Computed values

crystal, space group, method, calculated band gap [eV]
Sb2As, C2/m, r²SCAN+rVV10, 0.00